Simulation summary

r2SCAN+rVV10 gives rhombohedral Al1 Ge1 Se1 (R3̄m, rhombohedral) a volume of 24.2 Å³ per atom. r2SCAN gives tetragonal Ag1 Li2 S4 Sb1 (I4̄2m, tetragonal) a volume of 22.4 Å³ per atom.